Σ11 (113) symmetric tilt grain boundary about the [1-10] axis in fluorite CoSi2, with P substituting for Si, 1.07 solute atoms per nm²; r2SCAN meta-GGA (remark: not checked against measurements); segregation energy at the most favorable site relative to the corresponding bulk CoSi2 site, negative if segregating: -0.26 eV